First-principles data

Crystal, Symmetry, Case, Theory, Remark, Result
rhombohedral Ga7Te10, R32, "Au replacing Ga (AuGa) (site 1 of 3), site fraction 1/14", HSE06 hybrid DFT, -, theoretical widest gap in the density of states around E_F 0.872 eV; max. atomic spin moment m_s 0.157 Bohr magnetons
Cs2SrZn2S4, C2/m, -, DFT (PBEsol), -, bulk modulus B_0 28 GPa
trigonal Zr2PdNi3Al2, P3m1, "neutral Zr monovacancy (VZr) (next to 6 Al, 7 Ni and 1 Pd), 32-atom supercell, referenced to the pure elements", optB88-vdW, doubtful: it includes the strain energy of another functional's geometry, energy of formation 3.88 eV
orthorhombic ordered Cd0.5Zn0.5Te, Pmc21, "(110)-oriented surface, 11.5 Å thick film", PBEsol+D3(BJ), -, E_vac − E_CBM 3.94 eV
monoclinic ordered In0.25Al0.75Sb, Cm, "(010)-oriented surface, 6.6 Å thick film", HSE06 hybrid DFT, -, E_vac − E_CBM 4.62 eV
rhombohedral CoPt2Cu, R-3m, -, EAM (force field), -, bulk modulus B_0 211 GPa
Ag4AlGaB2S8, C2, -, PET-OMAD-S (machine-learned potential), -, volume 18.2 Å³/atom
rhombohedral ZrTeHI, R3m, -, DFT-LDA, -, theoretical electronic band gap 1.16 eV
Y3Si, -, "(010) surface slab, ca. 14 Å thick, outermost yttrium exchanged for lanthanum", BEEF-vdW, -, mean density of states in a window of roughly ±0.2 eV centred on E_F 1.292 states/eV per atom
TiSi7C8, Cm, "neutral C-on-Si antisite (site 5 of 7), 64-atom cell, from the pure elements", optB88-vdW, doubtful: it includes the strain energy of another functional's geometry, energy of formation 3.44 eV
rhombohedral CuInTe2, R3m, "neutral Te monovacancy (VTe) (next to 3 Cu and 1 In), 28-atom supercell, referenced to the pure elements", r²SCAN+D3(BJ), doubtful: it includes the strain energy of another functional's geometry, energy of formation 1.52 eV
orthorhombic Co4Pt3Ni, Immm, "(010)-oriented surface, 9.3 Å thick film", HISS, -, theoretical electronic band gap 0.00 eV
rhombohedral LaHf2Zn9, R-3m, -, r2SCAN meta-GGA, -, lattice parameter a 5.277 Å; c 25.15 Å
monoclinic KNbO3, Pm, "Al replacing Nb (AlNb), site fraction 1/8", HSE06 hybrid DFT, "doubtful: the cells may differ in a second way, such as a distortion that only some of them made, so their differences needn't come from the stated change", theoretical widest gap in the density of states around E_F 2.153 eV; theoretical HOMO-LUMO energy gap ΔE_HL 0.177 eV
BaMnP2S8, P-3, "As substituting for P, 1 in 6", HSE06 hybrid DFT, doubtful: the result may have an error that comes from the set-up or the analysis, theoretical widest gap in the density of states around E_F 0.618 eV
rhombohedral Cs3K2AuAs2, R-3m, -, HISS, -, theoretical electronic band gap 1.82 eV
rhombohedral Cr2RhN, R3m, "(11-20)-oriented surface, 8.0 Å thick film", r2SCAN meta-GGA, -, mean density of states in a window of roughly ±0.2 eV centred on E_F 0.974 states/eV per atom
orthorhombic ordered Si0.5Ge0.25Sn0.25, I212121, "Pb replacing Si (PbSi) (next to 2 Ge and 2 Si), site fraction 1/16", PET-OMat-S (machine-learned potential), -, ΔE_sub 0.67 eV
TaW2S4Se2, -, "vanadium replacing Ta in a sheet, site fraction 1/5", DFT (PBEsol), doubtful, net magnetic moment of the simulation cell (spin only) 0.791 Bohr magnetons
orthorhombic NbTa4Mo4, Imm2, -, r²SCAN+D3(BJ), -, mean density of states in a window of roughly ±0.4 eV centred on E_F 0.740 states/eV per atom; energy relative to the composition-weighted average of NbMo8 and NbTa8 in their I4/mmm forms -138.3 meV per atom
half-Heusler TiPtGe, F-43m, "Na replacing Ti (NaTi), site fraction 1/8", MACE-MPA-0 (machine-learned potential), -, ΔE_sub 2.30 eV
orthorhombic Zr2Sn, Pnma, "neutral Zr monovacancy (VZr) (site 1 of 2), 24 atoms/cell", HSE12s, -, mean density of states in a window of roughly ±0.4 eV centred on E_F 0.695 states/eV per atom
Cd3SeTe2, Cc, "(010) surface, 6.7 Å film", DFT (PBEsol), -, theoretical E_g (direct) 1.407 eV
Ti2NbZn3, P4/mmm, "V substituting for Ti, 1 in 8", r2SCAN meta-GGA, -, mean density of states in a window of roughly ±0.4 eV centred on E_F 0.532 states/eV per atom; DOS spin polarization near E_F -0.84 %; net magnetic moment of the simulation cell (spin only) 3.045 Bohr magnetons; max. atomic spin moment m_s 2.113 Bohr magnetons
BaHOBr, Pnma, "I substituting for Br, 1 in 8", DFT (PBEsol), -, theoretical widest gap in the density of states around E_F 4.228 eV; theoretical HOMO-LUMO energy gap ΔE_HL 4.228 eV
orthorhombic BaO8Cl2, Fddd, "N replacing O (NO) (2-fold site), site fraction 1/32", r2SCAN meta-GGA, -, net magnetic moment of the simulation cell (spin only) 1 Bohr magnetons; max. atomic spin moment m_s 0.488 Bohr magnetons
HfTi4C2N3, C2/m, "neutral N-on-C antisite, 30-atom cell, from the pure elements", rev-vdW-DF2, doubtful: it includes the strain energy of another functional's geometry, energy of formation -1.83 eV
monoclinic Hf2Ti2CrN4, Cm, -, DFT (PBEsol), -, theoretical electronic band gap 0.00 eV
As5P, Aem2, "sheet, 1 layer", rev-vdW-DF2, -, enthalpy of formation 0.18 eV per atom
La4Pt3Ni, Pmm2, "neutral La vacancy (next to 1 Ni and 6 Pt), 32-atom cell", r²SCAN+rVV10, -, mean density of states in a window of roughly ±0.4 eV centred on E_F 0.674 states/eV per atom
hexagonal Mg3RuRh2Sn3, P-62m, "(10-10)-oriented surface, 6.5 Å thick film", PET-OMat-S (machine-learned potential), -, surface formation energy 1.15 J/m²
monoclinic Cu3Au2Sn, C2, -, r2SCAN meta-GGA, -, enthalpy of formation 0.01 eV per atom